DFT results

InGaSeTe (P3m1), two-dimensional crystal, 1 layer by PBE+D3(BJ) => formation energy -0.33 eV/atom